Computed values

Within a collision-limit estimate on ωB97M(2)//PBE0-D3(BJ), the gas-phase reaction B2H6 → 2 BH3 (remark: not checked against measurements) is found to have an upper limit of log10 k∞ (k∞ in s⁻¹) at 200 °C of -1.0, an upper limit of log10 k∞ (k∞ in s⁻¹) at 300 °C of 2.2 and an upper limit of log10 k∞ (k∞ in s⁻¹) at 400 °C of 4.4.

the gas-phase reaction SeH(iBu) → SeH + iBu was studied in a collision-limit estimate on PBE0-D3(BJ) (remark: not checked against measurements), where its upper limit of log10 k∞ (k∞ in s⁻¹) at 200 °C equals -10.7, its upper limit of log10 k∞ (k∞ in s⁻¹) at 300 °C equals -5.6 and its upper limit of log10 k∞ (k∞ in s⁻¹) at 400 °C equals -2.1.

Within a collision-limit estimate on ωB97M(2)//PBE0-D3(BJ), the gas-phase reaction Cu(EtCp)2 → Cu(EtCp) + EtCp (remark: not checked against measurements; the functionals disagree widely) is found to have an upper limit of log10 k∞ (k∞ in s⁻¹) at 200 °C of -4.4, an upper limit of log10 k∞ (k∞ in s⁻¹) at 300 °C of 0.0 and an upper limit of log10 k∞ (k∞ in s⁻¹) at 400 °C of 3.0.

the gas-phase reaction ScCp2(NMe2) → ScCp2 + NMe2 was studied in a collision-limit estimate on ωB97M-V//PBE0-D3(BJ) (remark: not checked against measurements; unsure, as CCSD(T) disagrees), where its upper limit of log10 k∞ (k∞ in s⁻¹) at 200 °C equals -13.3, its upper limit of log10 k∞ (k∞ in s⁻¹) at 300 °C equals -7.4 and its upper limit of log10 k∞ (k∞ in s⁻¹) at 400 °C equals -3.3.

Within a collision-limit estimate on CCSD(T)//PBE0-D3(BJ), the gas-phase reaction InCpCl2 → InCpCl + Cl (remark: not checked against measurements) is found to have an upper limit of log10 k∞ (k∞ in s⁻¹) at 200 °C of -21.7, an upper limit of log10 k∞ (k∞ in s⁻¹) at 300 °C of -14.9 and an upper limit of log10 k∞ (k∞ in s⁻¹) at 400 °C of -10.1.

the gas-phase reaction AlCl2(OtBu) → AlCl2 + OtBu was studied in a collision-limit estimate on ωB97M(2)//PBE0-D3(BJ) (remark: not checked against measurements), where its upper limit of log10 k∞ (k∞ in s⁻¹) at 200 °C equals -33.6, its upper limit of log10 k∞ (k∞ in s⁻¹) at 300 °C equals -24.3 and its upper limit of log10 k∞ (k∞ in s⁻¹) at 400 °C equals -17.7.

the gas-phase reaction RuF → Ru + F was studied in a collision-limit estimate on r²SCAN-D4//PBE0-D3(BJ) (remark: not checked against measurements; spin-orbit coupling is treated only roughly), where its upper limit of log10 k∞ (k∞ in s⁻¹) at 200 °C equals -29.9, its upper limit of log10 k∞ (k∞ in s⁻¹) at 300 °C equals -22.0 and its upper limit of log10 k∞ (k∞ in s⁻¹) at 400 °C equals -16.4.

Within a collision-limit estimate on r²SCAN-D4//PBE0-D3(BJ), the gas-phase reaction WEtCl5 → WCl5 + Et (remark: not checked against measurements; spin-orbit coupling is treated only roughly) is found to have an upper limit of log10 k∞ (k∞ in s⁻¹) at 200 °C of 9.3, an upper limit of log10 k∞ (k∞ in s⁻¹) at 300 °C of 11.0 and an upper limit of log10 k∞ (k∞ in s⁻¹) at 400 °C of 12.2.

the gas-phase reaction BMe2Ph → BMe2 + Ph was studied in a collision-limit estimate on ωB97M(2)//PBE0-D3(BJ) (remark: not checked against measurements), where its upper limit of log10 k∞ (k∞ in s⁻¹) at 200 °C equals -34.7, its upper limit of log10 k∞ (k∞ in s⁻¹) at 300 °C equals -25.2 and its upper limit of log10 k∞ (k∞ in s⁻¹) at 400 °C equals -18.5.

the gas-phase reaction Mo(CO)5(N2) → Mo(CO)5 + N2 was studied in a collision-limit estimate on CCSD(T)//PBE0-D3(BJ) (remark: not checked against measurements), where its upper limit of log10 k∞ (k∞ in s⁻¹) at 200 °C equals 8.6, its upper limit of log10 k∞ (k∞ in s⁻¹) at 300 °C equals 10.1 and its upper limit of log10 k∞ (k∞ in s⁻¹) at 400 °C equals 11.2.

Within a collision-limit estimate on CCSD(T)//PBE0-D3(BJ), the gas-phase reaction Ti(NiPr2)(OMe)3 → Ti(OMe)3 + NiPr2 (remark: not checked against measurements) is found to have an upper limit of log10 k∞ (k∞ in s⁻¹) at 200 °C of -12.0, an upper limit of log10 k∞ (k∞ in s⁻¹) at 300 °C of -6.1 and an upper limit of log10 k∞ (k∞ in s⁻¹) at 400 °C of -2.0.

Within a collision-limit estimate on r²SCAN-D4//PBE0-D3(BJ), the gas-phase reaction SiH2Me2 → SiHMe2 + H (remark: not checked against measurements) is found to have an upper limit of log10 k∞ (k∞ in s⁻¹) at 200 °C of -24.0, an upper limit of log10 k∞ (k∞ in s⁻¹) at 300 °C of -16.8 and an upper limit of log10 k∞ (k∞ in s⁻¹) at 400 °C of -11.7.